Computed values

HSE06 with spin–orbit coupling predicts that the Si0.25Ge0.75–Si0.875Sn0.125 heterointerface on a (001) Ge substrate has a conduction band offset E_c(Si0.875Sn0.125) − E_c(Si0.25Ge0.75) of -0.402 eV and a calculated band gap of Si0.25Ge0.75 of 0.788 eV.
r2SCAN meta-GGA predicts that Sc2TeS [R3m] has a ΔE_f of -1.72 eV per atom.